Calculated properties

tetragonal (P42/nmc) HfO2 with Al on 6.25% of the cation sites and Nb on 6.25% of the cation sites, clamped to the polar phase's (001) plane at +2% biaxial strain, in its own lowest orientation, one quasi-random Hf28Al2Nb2O64 cell by r2SCAN+rVV10 (remark: not checked against measurements; the tetragonal cell is distorted, and is tetragonal only on average) => shortest lattice parameter of the pseudocubic cell 5.007 angstrom, intermediate pseudocubic lattice parameter 5.079 angstrom, long-axis lattice parameter of the pseudocubic cell 5.339 angstrom
tetragonal (P42/nmc) phase of Hf0.5Zr0.5O2 doped with Y on 6.25% of cation sites, with 1.56% of the O sites vacant for charge compensation, film constrained in plane to the (111) net of the polar phase, biaxially strained by 0%, own lowest-energy orientation, alloy modeled by one Hf15Zr15Y2O63 SQS by DFT (PBEsol) (remark: not checked against measurements) => shortest lattice parameter of the pseudocubic cell 5.070 angstrom, intermediate pseudocubic lattice parameter 5.083 angstrom, long-axis lattice parameter of the pseudocubic cell 5.167 angstrom
titanium-doped Hf0.5Zr0.5O2, monoclinic P21/c polymorph, 6.25% cation-site doping, film constrained in plane to the (001) net of the polar phase, biaxially strained by 0%, own lowest-energy orientation, alloy modeled by one Hf15Zr15Ti2O64 SQS by DFT (PBEsol) (remark: not checked against measurements) => shortest lattice parameter of the pseudocubic cell 5.014 angstrom, intermediate pseudocubic lattice parameter 5.234 angstrom, long-axis lattice parameter of the pseudocubic cell 5.253 angstrom
antipolar orthorhombic (Pbca) HfO2 with Gd on 12.5% of the cation sites, Ti on 6.25% of the cation sites and compensating vacancies on 3.12% of the O sites, stress-free, one quasi-random Hf26Gd4Ti2O62 cell by DFT (LDA) (remark: not checked against measurements) => shortest lattice parameter of the pseudocubic cell 4.990 angstrom, intermediate pseudocubic lattice parameter 5.066 angstrom, long-axis lattice parameter of the pseudocubic cell 5.171 angstrom
ZrO2 + 3.12 at.% Ba (cation basis), orthorhombic Pbca, antipolar, with 1.56% of O sites empty to balance the dopant charge, film constrained in plane to the (111) net of the polar phase, biaxially strained by +2%, own lowest-energy orientation, alloy modeled by one Zr31BaO63 SQS by r2SCAN+rVV10 (remark: not checked against measurements) => shortest lattice parameter of the pseudocubic cell 5.099 angstrom, intermediate pseudocubic lattice parameter 5.154 angstrom, long-axis lattice parameter of the pseudocubic cell 5.329 angstrom
polar orthorhombic (Pca21) HfO2, +3% biaxial strain relative to the polar phase's (111) plane, lowest-energy orientation for this phase by DFT (LDA) (remark: not checked against measurements) => shortest lattice parameter of the pseudocubic cell 5.041 angstrom, intermediate pseudocubic lattice parameter 5.044 angstrom, long-axis lattice parameter of the pseudocubic cell 5.253 angstrom
non-polar orthorhombic (Pbcn) HfO2 with Zr on 50% of the cation sites, with the dopants filling adjacent cation planes in turn, normal to the polar phase's c axis, no external stress, supercell composition Hf16Zr16O64 by DFT (r2SCAN) => shortest lattice parameter of the pseudocubic cell 4.946 angstrom, intermediate pseudocubic lattice parameter 5.228 angstrom, long-axis lattice parameter of the pseudocubic cell 5.732 angstrom
tetragonal (P42/nmc) phase of ZrO2 doped with Al on 6.25% of cation sites, with 1.56% of the O sites vacant for charge compensation, film constrained in plane to the (111) net of the polar phase, biaxially strained by +2%, own lowest-energy orientation, alloy modeled by one Zr30Al2O63 SQS by DFT (r2SCAN) (remark: not checked against measurements; the tetragonal cell is distorted, and is tetragonal only on average) => shortest lattice parameter of the pseudocubic cell 5.105 angstrom, intermediate pseudocubic lattice parameter 5.113 angstrom, long-axis lattice parameter of the pseudocubic cell 5.252 angstrom
monoclinic HfO2, space group P21/c, doped with bismuth (6.25% of cation sites) and containing 1.56% compensating oxygen vacancies, σ = 0, single SQS configuration, Hf30Bi2O63 by DFT (LDA) (remark: not checked against measurements) => shortest lattice parameter of the pseudocubic cell 5.063 angstrom, intermediate pseudocubic lattice parameter 5.177 angstrom, long-axis lattice parameter of the pseudocubic cell 5.227 angstrom
tetragonal Hf0.5Zr0.5O2 (P42/nmc) with cation sites 3.12% occupied by Si and O sites 1.56% vacant, uncompensated, σ = 0, single SQS configuration, Zr16Hf15SiO63 by r2SCAN+rVV10 (remark: not checked against measurements) => shortest lattice parameter of the pseudocubic cell 5.054 angstrom, intermediate pseudocubic lattice parameter 5.058 angstrom, long-axis lattice parameter of the pseudocubic cell 5.173 angstrom
dual cation-doped m-ZrO2 (P21/c) with Ga on 3.12% and Sc on 3.12% of cation sites and charge-compensating vacancies on 1.56% of O sites, σ = 0, single SQS configuration, Zr30GaScO63 by DFT (PBEsol) (remark: not checked against measurements) => shortest lattice parameter of the pseudocubic cell 5.131 angstrom, intermediate pseudocubic lattice parameter 5.195 angstrom, long-axis lattice parameter of the pseudocubic cell 5.286 angstrom
vacancy-containing Hf0.5Zr0.5O2, antipolar o-phase (Pbca), 1.56% of O lattice sites unoccupied without compensation, σ = 0, single SQS configuration, Hf16Zr16O63 by DFT (PBEsol) (remark: not checked against measurements) => shortest lattice parameter of the pseudocubic cell 5.006 angstrom, intermediate pseudocubic lattice parameter 5.049 angstrom, long-axis lattice parameter of the pseudocubic cell 5.233 angstrom
ZrO2:Al,Sc (antipolar Pbca, Al = 3.12% of cations, Sc = 3.12% of cations, compensating V_O = 1.56% of O sites), σ = 0, single SQS configuration, Zr30AlScO63 by DFT (r2SCAN) (remark: not checked against measurements) => shortest lattice parameter of the pseudocubic cell 5.039 angstrom, intermediate pseudocubic lattice parameter 5.095 angstrom, long-axis lattice parameter of the pseudocubic cell 5.251 angstrom
tetragonal (P42/nmc) ZrO2 with Yb on 12.5% of the cation sites and compensating vacancies on 3.12% of the O sites, stress-free, one quasi-random Zr28Yb4O62 cell by DFT (PBEsol) (remark: not checked against measurements) => shortest lattice parameter of the pseudocubic cell 5.097 angstrom, intermediate pseudocubic lattice parameter 5.104 angstrom, long-axis lattice parameter of the pseudocubic cell 5.134 angstrom
ZrO2 + 3.12 at.% Ca (cation basis), orthorhombic Pbca, antipolar, with 1.56% of O sites empty to balance the dopant charge, film constrained in plane to the (001) net of the polar phase, biaxially strained by +2%, own lowest-energy orientation, alloy modeled by one Zr31CaO63 SQS by DFT (LDA) (remark: not checked against measurements) => shortest lattice parameter of the pseudocubic cell 4.913 angstrom, intermediate pseudocubic lattice parameter 5.120 angstrom, long-axis lattice parameter of the pseudocubic cell 5.318 angstrom
non-polar orthorhombic (Pbcn) HfO2 with Al on 6.25% of the cation sites and compensating vacancies on 1.56% of the O sites, clamped to the polar phase's (001) plane at -1% biaxial strain, in its own lowest orientation, one quasi-random Hf30Al2O63 cell by r2SCAN+rVV10 (remark: not checked against measurements) => shortest lattice parameter of the pseudocubic cell 4.948 angstrom, intermediate pseudocubic lattice parameter 5.171 angstrom, long-axis lattice parameter of the pseudocubic cell 5.601 angstrom